Task: estimate the r²SCAN result for Ca₂ZnAsP (Cmc2₁) (T = 600 K).
Answer: median free path of the heat carriers 11 nm, median phonon group velocity (heat-carrying modes) 2.7 km s⁻¹ and median τ of heat-carrying phonons 3.6 ps

Task: estimate the r²SCAN result for α-terbium(III) sulfide (T = 300 K).
Answer: median free path of the heat carriers 23 nm, median phonon group velocity (heat-carrying modes) 2.3 km s⁻¹ and median τ of heat-carrying phonons 8.8 ps

Q: What does r²SCAN give for B-V2O5 (C2/c) (at 300 K)?
A: The median free path of the heat carriers is 16 nm, the median phonon group velocity (heat-carrying modes) is 3.8 km s⁻¹ and the median τ of heat-carrying phonons is 3.5 ps.

Task: estimate the r²SCAN result for Ta2NiRuSn2 (I-42d) (at 300 K).
Answer: median free path of the heat carriers 95 nm, median phonon group velocity (heat-carrying modes) 2.6 km s⁻¹ and median τ of heat-carrying phonons 29 ps